First-principles data

At the optB86b-vdW level, orthorhombic Ba₂Y₂Ag₂S₄TeSe [Amm2] (remark: doubtful: it includes the strain energy of another functional's geometry) shows a ΔE_mix vs. Cmcm BaYAgS₂Se and Cmcm BaYAgS₂Te of 5.814 meV atom⁻¹.